Simulation summary

1. GeHfNi(0 1 0) slab (Pnma), 9.6 Å slab: DFT (r2SCAN) DOS within ~0.2 eV of EF 0.631 states/eV per atom
2. Co6NbTi5(0 0 1) slab (Immm), 11.7 Å slab: DFT (r2SCAN) mean nearest-neighbor separation 2.486 Å, height difference between the highest and lowest nuclei in the film 10.24 Å, minimum distance between any two atoms 2.361 Å